Simulation summary

Calculations on Zr2Ba2N3F3 [P4mm] ((001)-plane biaxial strain: -1.5%) with PBE (remark: doubtful: the k-mesh, or the interpolation on it, may be too coarse) yield an average DOS within approximately ±0.2 eV of the Fermi level of 0.134 states/eV per atom.
With r²SCAN, we obtain for Ru6Ge2Si [P-6] (-0.5% biaxial strain in the (0001) plane) an average DOS within approximately ±0.2 eV of the Fermi level of 0.714 states/eV per atom.
Calculations on SnTaCa2O6 [P4/mmm] (pressure: 10 GPa) with PBE yield an average DOS within approximately ±0.2 eV of the Fermi level of 0.378 states/eV per atom.
With r²SCAN, we obtain for breithauptite (nickel antimonide) [P6_3/mmc] an average DOS within approximately ±0.2 eV of the Fermi level of 0.486 states/eV per atom and a mean carrier speed at the Fermi energy of 6.378 10⁵ m/s.
Calculations on In2CuAg [Pmm2] (pressure: 8 GPa) with WC yield an average DOS within approximately ±0.2 eV of the Fermi level of 0.267 states/eV per atom and a mean carrier speed at the Fermi energy of 9.524 10⁵ m/s.
Calculations on KSc3VP4 [P-43m] with LDA yield an average DOS within approximately ±0.2 eV of the Fermi level of 1.130 states/eV per atom.
With LDA, we obtain for VZr2N3 [P-3m1] (constrained to the Zr2NbN3 lattice) an average DOS within approximately ±0.2 eV of the Fermi level of 0.560 states/eV per atom and a largest atomic spin magnetic moment of 0.000 μB.
Calculations on Ti4TaC5 [I4/mmm] with PBE yield an average DOS within approximately ±0.2 eV of the Fermi level of 0.226 states/eV per atom.
With SCAN, we obtain for Pd2Ge [P6_3/mmc] an average DOS within approximately ±0.2 eV of the Fermi level of 0.462 states/eV per atom.
With LDA, we obtain for GaS (gallium(II) sulfide) [P6_3/mmc] (wurtzite-type initial configuration) an average DOS within approximately ±0.2 eV of the Fermi level of 0.364 states/eV per atom and a mean carrier speed at the Fermi energy of 6.569 10⁵ m/s.
With r²SCAN, we obtain for MoNaO2 [R-3m] ((0001)-plane biaxial strain: +1.2%) an average DOS within approximately ±0.2 eV of the Fermi level of 0.275 states/eV per atom and a mean carrier speed at the Fermi energy of 6.342 10⁵ m/s.
With PBEsol, we obtain for TiLuSeO6 [P312] (pressure: 12 GPa) (remark: doubtful: the average over energy may be far from the value at the Fermi level itself, and can even change the other way) an average DOS within approximately ±0.2 eV of the Fermi level of 0.450 states/eV per atom.
With LDA, we obtain for WNbTe4 [P-6m2] (uniaxial strain ε = -2% along [1-100]) an average DOS within approximately ±0.2 eV of the Fermi level of 0.605 states/eV per atom.
With PBE, we obtain for BaSnPb2O6 [P4/mmm] (remark: doubtful) an average DOS within approximately ±0.2 eV of the Fermi level of 0.100 states/eV per atom.
With r2SCAN+rVV10, we obtain for Ti3ZrSi3Ge [Pm] an average DOS within approximately ±0.2 eV of the Fermi level of 0.260 states/eV per atom.
With AM05, we obtain for gamma-Nb4N3 [I4/mmm] ((001)-plane biaxial strain: +2%) an average DOS within approximately ±0.2 eV of the Fermi level of 0.417 states/eV per atom.